Simulation summary

| Formula | Symmetry | Functional | Result |
|---|---|---|---|
| Be1 O1 | Pm-3n | r2SCAN | electron density-of-states effective mass 0.54 m₀; conduction-band effective DOS at room temperature 9.9e+18 cm⁻³; energy difference between the first and second conduction bands 2.31 eV; hole mass 1.1 m₀; valence band DOS mass 7.3 m₀; valence band effective density of states N_v at room temperature 5e+20 cm⁻³ |
| CaAu5Zn2 | Immm | r2SCAN | total DOS at the Fermi energy calculated with SOC 0.35 per eV per atom |